We ran PW91 on Ge₂SSe [P2₁/m] (-1.6% axial strain in the [100] direction) and found that its hole effective mass (harmonic mean over directions) is 0.425 m_e.
We ran DFT (PBE) on Mg₂Hg₄S₅Se [P3m1] (remark: doubtful: the gap is so narrow that the bands may be inverted) and found that its hole effective mass (harmonic mean over directions) is 0.145 m_e.
When Tl₆SiGeF₁₄ [Cmmm] (at a pressure of 4.5 GPa) is calculated with DFT (r2SCAN), the hole effective mass (harmonic mean over directions) is 1.080 m_e.
When LuScO₃ (lutetium scandium oxide) [R3m] is calculated with DFT (PBEsol) (remark: doubtful), the hole effective mass (harmonic mean over directions) is 0.887 m_e.
We ran DFT (PBEsol) on Pb₅S₂SeTe₂ [R3m] and found that its hole effective mass (harmonic mean over directions) is 1.099 m_e.
When NaLaZr₂O₆ [Pmma] (ordered, space group Pmma, 67% unlike pairs) is calculated with DFT (r2SCAN), the hole effective mass (harmonic mean over directions) is 1.845 m_e and the total-energy difference E − E(ordered Imm2) is -10.15 meV per atom.
We ran DFT (PBEsol) on LuYAl₂O₆ [Fm-3m] (same cell size and shape as LaYAl₂O₆) and found that its hole effective mass (harmonic mean over directions) is 0.747 m_e.
We ran DFT (LDA) on Mo₂S₃Te [Imm2] (+0.8% axial strain in the [100] direction) and found that its hole effective mass (harmonic mean over directions) is 2.506 m_e.
When SnGe₂N₄ [Imma] is calculated with DFT (LDA), the hole effective mass (harmonic mean over directions) is 0.737 m_e.
We ran DFT (PBE) on MgZnSe₂ [Cm] and found that its hole effective mass (harmonic mean over directions) is 0.346 m_e.
We ran revPBE+D3(BJ) on GaAl3N4 [P3m1] and found that its hole effective mass (harmonic mean over directions) is 0.729 m_e.
We ran DFT (PBE) on NaScZr₂O₆ [P4/mmm] (remark: doubtful) and found that its hole effective mass (harmonic mean over directions) is 1.297 m_e.